Simulation summary

YLu₂Ba₃Li₂NaO₉ (space group No. 20) / r²SCAN+rVV10 / D_calc: 6.59 g cm⁻³ / E_hull (compound itself excluded from the hull): 66 meV per atom / crystal binding energy relative to isolated atoms: 5.81 eV/atom
chalcopyrite silver gallium ditelluride / r²SCAN+rVV10 / D_calc: 5.94 g cm⁻³ / E_hull (compound itself excluded from the hull): -27 meV per atom / crystal binding energy relative to isolated atoms: 3.09 eV/atom; vs observed: density = 6.05 g/cm³ (chalcopyrite, X-ray), cohesive energy = 2.81 eV per atom (mass spectrometry)
MgCaSe₂ (space group No. 123) / r²SCAN+rVV10 / D_calc: 3.97 g cm⁻³ / crystal binding energy relative to isolated atoms: 4.20 eV/atom
MgY₄S₇ (space group No. 12) / r²SCAN / D_calc: 3.73 g cm⁻³ / E_hull (compound itself excluded from the hull): 35 meV per atom / crystal binding energy relative to isolated atoms: 5.49 eV/atom
InSc₂S (space group No. 166) / r²SCAN / D_calc: 4.71 g cm⁻³ / E_hull (compound itself excluded from the hull): 23 meV per atom / crystal binding energy relative to isolated atoms: 4.67 eV/atom / electronic density of states at the Fermi level N(EF): 0.50 per eV per atom
Pt2Sb (space group Pnma) / r²SCAN / D_calc: 15.66 g cm⁻³ / E_hull (compound itself excluded from the hull): 124 meV per atom / crystal binding energy relative to isolated atoms: 4.85 eV/atom / electronic density of states at the Fermi level N(EF): 0.39 per eV per atom
Hf4MnOs2Ir (space group P4/mmm) / r²SCAN / D_calc: 16.60 g cm⁻³ / E_hull (compound itself excluded from the hull): 27 meV per atom / crystal binding energy relative to isolated atoms: 7.18 eV/atom / electronic density of states at the Fermi level N(EF): 0.19 per eV per atom
Cd₂MgAs₆O₁₈ (space group No. 166) / r²SCAN+rVV10 / D_calc: 5.71 g cm⁻³ / E_hull (compound itself excluded from the hull): 10 meV per atom / crystal binding energy relative to isolated atoms: 4.33 eV/atom
KSiB₅ (space group No. 99) / r²SCAN+rVV10 / D_calc: 2.32 g cm⁻³ / E_hull (compound itself excluded from the hull): -18 meV per atom / crystal binding energy relative to isolated atoms: 5.41 eV/atom
LaAlO₃ (lanthanum aluminium oxide) (space group No. 74) / r²SCAN / D_calc: 6.51 g cm⁻³ / E_hull (compound itself excluded from the hull): -69 meV per atom / crystal binding energy relative to isolated atoms: 6.83 eV/atom; vs observed: LaAlO3 (rhombohedral perovskite, R-3c): density = 6.51 g/cm³
Zn₂GeTe₄ (space group No. 121) / r²SCAN+rVV10 / D_calc: 5.60 g cm⁻³ / E_hull (compound itself excluded from the hull): 17 meV per atom / crystal binding energy relative to isolated atoms: 2.80 eV/atom
ScSi (space group Pnma) / r²SCAN / D_calc: 3.36 g cm⁻³ / E_hull (compound itself excluded from the hull): 6 meV per atom / crystal binding energy relative to isolated atoms: 5.21 eV/atom / electronic density of states at the Fermi level N(EF): 0.45 per eV per atom; vs observed: ScSi (Cmcm): density = 3.363 g/cm³ (X-ray)
millerite (nickel sulphide), NM calculation / r²SCAN / D_calc: 5.54 g cm⁻³ / crystal binding energy relative to isolated atoms: 4.23 eV/atom / electronic density of states at the Fermi level N(EF): 0.458 per eV per atom; vs observed: NiS (millerite, R3m): cohesive energy = 4.12 eV per atom; NiS (rhombohedral, R3m): density = 5.5 g/cm³
La₃C₁₂As₂ (space group No. 164) / r²SCAN+D4 / D_calc: 4.85 g cm⁻³ / E_hull (compound itself excluded from the hull): 5 meV per atom / electronic density of states at the Fermi level N(EF): 0.20 per eV per atom
Hf₃KN₄ (space group No. 166) / r²SCAN+rVV10 / D_calc: 9.96 g cm⁻³ / E_hull (compound itself excluded from the hull): 26 meV per atom / crystal binding energy relative to isolated atoms: 6.75 eV/atom / electronic density of states at the Fermi level N(EF): 0.15 per eV per atom
HfI₄ (hafnium iodide) (space group No. 15) / r²SCAN+rVV10 / D_calc: 5.65 g cm⁻³ / E_hull (compound itself excluded from the hull): -224 meV per atom / crystal binding energy relative to isolated atoms: 3.52 eV/atom; vs observed: density = 5.6 g/cm³, cohesive energy = 3.18 eV per atom (heats of formation)